Computed values

monoclinic InGaZnO4 [No. 10], V_O-V_In, Ga and Zn ordered in rows, charge 0, spin 1/2, on the In site with 6 O at a mean 2.19 Å and the O site with 3 In and 1 Zn at a mean 2.12 Å, about Cs symmetry, nucleus: In with 6 O at 2.12 to 2.28 Å, 3.99 Å from the atom with the most spin, mean of 2 alike by DD-PBE0 on HSE06 geometries (remark: the isotropic part lacks core polarization) -> A_iso(¹¹⁵In) -2.88 MHz, axial component of the ¹¹⁵In hyperfine tensor, (A∥ − a_iso)/2 0.25 MHz
bixbyite In2O3, H_i-V_In, charge -1, spin 1/2, on the In site with 6 O at a mean 2.19 Å, about C1 symmetry, nucleus: In with 6 O at 2.13 to 2.25 Å, 2.25 Å from the atom with the most spin by DFT-HSE06 (remark: this charge is never the stable one; the isotropic part lacks core polarization) -> A_iso(¹¹⁵In) -66.6 MHz, axial component of the ¹¹⁵In hyperfine tensor, (A∥ − a_iso)/2 -2.42 MHz